First-principles data

InGaZnO4 (P2/m), W on In's site, Ga and Zn ordered in rows, charge +2, spin 1/2, on the In site with 6 O at a mean 2.19 Å, about Ci symmetry, nucleus: In with 6 O at 2.13 to 2.30 Å, 3.34 Å from the atom with the most spin, mean of 2 alike by HSE06 hybrid DFT (remark: sensitive to the k-mesh; the isotropic part lacks core polarization) -> isotropic hyperfine coupling constant a_iso for ¹¹⁵In 39.8 MHz, ¹¹⁵In anisotropic HF coupling A_aniso (A∥ = A_iso + 2A_aniso) 0.63 MHz
amorphous Al2O3 with 7.2 OH groups/nm², intact adsorbed trisilylamine, adsorbed at an areal density of 0.90/nm² by r2SCAN on r2SCAN+rVV10 geometries (remark: one small patch, and a learned potential made the glass; the surface is metastable, as it has a lower form) -> vacuum-level shift upon adsorption (vs. the adsorbate-free surface) 0.15 eV
dissociation of adsorbed RhF6 into adsorbed RhF5 and F on Al/Rh-terminated RhAl(110) at a preadsorbed Rh coverage of 15.8 nm⁻², in-plane cell area 1.01 nm² by harmonic transition-state theory on RPBE//rev-vdW-DF2 (remark: the surface itself rearranges; may be too fast, as any rise to the separated fragments isn't counted) -> log10 of the probability of reaction per surface impingement from the gas at 300 °C 0.0
antipolar orthorhombic (Pbca) Hf0.5Zr0.5O2 with Mg on 6.25% of the cation sites and compensating vacancies on 3.12% of the O sites, clamped to the polar phase's (111) plane at -2% biaxial strain, in its own lowest orientation, one quasi-random Hf15Zr15Mg2O62 cell by DFT-LDA (remark: not checked against measurements) -> relative energy with respect to the ferroelectric Pca2_1 film -17.3 meV per formula unit
α-cristobalite SiO2(101) with a single-silanol density of 4.9 nm⁻², loss peak (mostly the bend of OH bonded to Hf and Si) in the infrared difference spectrum (after less before, reacting groups only, field normal to the surface, 20 cm-1 line width) of the step O-HfCl3* + Me2NNH2 → O-HfCl2(NHNMe2)* + HCl (earlier: HfCl4 binds at O-H and loses Cl as HCl), in-plane cell area of 1.6 nm² by r2SCAN+rVV10 (remark: not checked against measurements; the product may have lower forms) -> decrease in IR intensity per cell (single-line equivalent, matched by peak height) 140 km/mol
Si(110), with one H on each top Si atom, etch step (*Si)(*SiH)2Si• + ClF3(g) → (*Si)(*SiH)2SiF + ClF2(g) (the dangling bond taking F from ClF3), 1.25 nm² cell by rev-vdW-DF2//r2SCAN+rVV10 (remark: not checked against measurements; a structure isn't fully relaxed; other bonds change too) -> ΣE(isolated products) − ΣE(isolated reactants) -3.60 eV, desorption energy of the gas-phase product 2.28 eV
clean monoclinic HfO2(001) slab, surface O atom (bonded to 2 Hf, and to Al of the adsorbate; level with the adsorbate-free surface's top heavy atom) beside intact adsorbed AlEt3, adsorbed at an areal density of 0.95/nm² by PBEsol ΔSCF on r2SCAN+rVV10 geometries (remark: its lab check passed, but had no case like this; the surface is metastable, as it has a lower form; at best metastable, as a reacted form is lower) -> EB(O 1s) (adsorbate-free surface E_vac = 0, calibrated to one experimental line) 536.05 eV, O 1s BE shift from the substrate signal -0.13 eV
TaSi2 (P6222), interstitial Cd by r2SCAN meta-GGA (remark: not checked against measurements; it pushes an atom of Si off its site) -> dissolution energy of Cd, referenced to bulk Cd 6.23 eV
a-GaZnO (Ga:Zn = 2:1), O atom (bonded to 1 Ga and 2 Zn; 3.91 Å from the defect) at interstitial H (charge +1; as a hydroxyl; nearest metals Ga at 2.3 Å, Ga at 2.6 Å, Ga at 2.7 Å, Ga at 3.1 Å and Ga at 3.3 Å) by r2SCAN meta-GGA (remark: not checked against measurements; a learned potential made the glass; includes a lasting rearrangement of the glass; without the cell's charged background, about 0.2 eV higher per unit of positive charge; with the core hole its sign may differ) -> initial-state chemical shift of the O 1s binding energy from its mean in the defect-free film -0.19 eV, initial-state O 1s core-level shift (CLS) from the same atom's binding energy in the pristine structure 0.06 eV
clean Ru(0001) single-crystal surface, ordered monolayer of the thiol C18H38S (R-SH → RS* + ½ H2, R = octadecyl), coverage 5.29 molecules nm⁻², 1 per surface cell by r2SCAN+rVV10 on rev-vdW-DF2 geometries (remark: not checked against measurements) -> reaction energy per molecule relative to the uncoated surface and gas-phase molecules (negative = favorable) -3.70 eV, bare-substrate work function 5.16 eV
HfN (Fm-3m), free-standing 1.13 nm thick (100) film, 5 atomic layers by RPBE on rescaled r2SCAN geometries (remark: this method missed its lab check on elements' work functions) -> Φ 2.11 eV
zinc-blende boron nitride, Co substituting for B (CoB), charge +1, spin 1/2, about Cs symmetry, nucleus: B with 4 N at 1.55 to 1.56 Å, 2.65 Å from the atom with the most spin, mean of 2 alike by r2SCAN on HSE06 geometries -> boron-11 quadrupole coupling constant (QCC) 0.37 MHz, site spin magnetisation (Voronoi-cell integration) 0.007 electrons
first-order saddle point on the gas-phase ligand-exchange pathway from MoHCl4 + SiH4 to MoH2Cl3 + SiH3Cl, S = 1/2 pathway by ωB97X-V -> imag. freq. (abs. value) 160 cm^-1, length of the extra molybdenum-silicon bond connecting the two reaction partners 2.98 Å, Mayer bond order (MBO) of the additional Mo–Si bond linking the reactants 0.29, length of the extra chlorine-silicon bond connecting the two reaction partners 2.82 Å, Mayer bond order (MBO) of the additional Cl–Si bond linking the reactants 0.19, net charge of the first reactant fragment from Hirshfeld population analysis -0.05 e
single Ti adatom at an A step (with a square microfacet) of Rh(111) by transition-state theory on r2SCAN+rVV10 with PBEsol's prefactor (remark: this method missed its lab check on barriers; the slab's magnetism may be an artefact) -> Γ_edge per path for hops along the step foot at 25 °C 68000 s⁻¹, Γ_edge per path for hops along the step foot at 100 °C 2.4e+06 s⁻¹, Γ_edge per path for hops along the step foot at 250 °C 1.4e+08 s⁻¹, Γ_edge per path for hops along the step foot at 400 °C 1.4e+09 s⁻¹
wurtzite aluminium nitride (P63mc), Ge substituting for Al adjacent to an Al monovacancy (GeAl–VAl), charge +1, spin 3/2, about Cs symmetry, nucleus: N with 3 Al at 1.88 Å, 3.48 Å from the atom with the most spin by r2SCAN on HSE06 geometries -> ¹⁴N nuclear quadrupole coupling constant 5.17 MHz, site spin magnetisation (Voronoi-cell integration) 0.774 electrons
O interstitial near the interfaces of a Hf0.5Zr0.5O2/SiO2/Si(001) gate stack, interface 1 (upper (001) face of Si, against SiO2), 0.6 Å deep in Si, 2 bonded Si neighbours when charged 0, 2 when charged -2 by HISS (remark: one site in one model; shallow levels aren't counted; the defect moves or rebonds away from this site) -> thermodynamically stable charge state across the entire band gap of Si 0.00 e
the first transition state in the aqueous cleavage of the Si-N bond of SiF3-NHSiH3 (a cluster model of silicon nitride) by HF, 6 further explicit waters, etchant at 1 mol/L, associative path; at this point: Si-F forms and H transfer by B3LYP-D4/C-PCM -> Si–N distance to the leaving group 1.675 Å, unsigned wavenumber of the imaginary mode 32 cm^-1, bond-forming Si–F distance 3.011 Å, entering group–reaction centre–leaving group angle 67 °
polar o-phase (Pca21) ZrO2 (101) film with 6 layers of metal ions and vacuum on both sides, polar axis [001], coverage of 3 H2O per 37 Å² on each face, with 1 H⁺ per 37 Å² shifted from the positive face to the negative face by HSE06 on r2SCAN+rVV10 geometries (remark: not checked against measurements; sensitive to the arrangement of H; the k-mesh can miss a band edge) -> surface ionization energy at the positive end of the polarization 6.26 eV, electron affinity (positive polarization face) 0.95 eV, electron affinity E_vac − EC on the side with negative bound polarization charge 1.22 eV
dissociation of Ir(CH2CHCH2)(CO)3* into Ir(CO)3* and CH2CHCH2* on the Ir(211) surface precovered with CH2CHCH2 at 2.2 nm⁻², in-plane cell area 1.82 nm² by r2SCAN+rVV10//rev-vdW-DF2 (remark: the same calculation in rev-vdW-DF2 missed its lab check on clean surfaces' barriers; only an estimate, as no saddle converged) -> saddle-point energy with respect to the gaseous reactant -3.47 eV, ETS(covered) − ETS(clean), both relative to the gas phase 0.92 eV
a-InGaO (In:Ga = 1:2), O atom (bonded to 2 Ga; 2.26 Å from the defect) at interstitial H (charge -1; as a hydroxyl; nearest metals Ga at 2.4 Å, Ga at 2.5 Å, Ga at 2.8 Å, In at 2.9 Å and In at 3.2 Å) by HSE06 on r2SCAN geometries (remark: such values missed their lab check; a learned potential made the glass; metals trap two of the electrons, and in HSE06 such forms are almost never as stable as charge +1; includes a lasting rearrangement of the glass) -> electric quadrupole coupling constant C_Q of the O-17 nucleus -5.32 MHz
the gas-phase dissociation YCp2(SH) → YCp(SH) + Cp by ωB97M-V//ωB97X-D3(BJ) (remark: not checked against measurements) -> bond dissociation energy at 0 K 4.73 eV
gas-phase dissociation Ge(OH)(dmap)⁺ → Ge(OH) + dmap⁺ (rearranged), dmap: 1-dimethylamino-2-propoxo by ωB97M-V//ωB97X-D3(BJ) (remark: not checked against measurements) -> dissociation energy (T = 0 K) 1.13 eV
near-interface N vacancy in Si3N4/GaN(1-100), distance from interface 2 into GaN = 3.4 Å, 4 bonds to Ga by HSE06 hybrid DFT (remark: one site in one model; this method missed its lab check) -> isotropic Ga-69 hyperfine coupling constant of the atom with the largest spin density, charge state 0 1197.0 MHz
amorphous Al2SiO5, reaction Al-O + NH3 → Al-NH2 + H-O of one molecule with one Al-O bond, at one 1.8 Å bond picked as typical, with the attacked Al bonded to 4 O, and the leaving O to 3 Al at angles of 123° and 127° to the bond by rev-vdW-DF2 on r2SCAN+rVV10 geometries (remark: not checked against measurements; a learned potential made the glass; other bonds change too; the search is unsure in glasses with a metal) -> energy of the molecular precursor state relative to the gas-phase molecule plus the empty glass 2.19 eV